Q: What does GGA-PBEsol give for RbYTe$_2$ (space group P6$_3$/mmc, hexagonal)?
A: The formation energy from the elements is -1.4 eV/atom.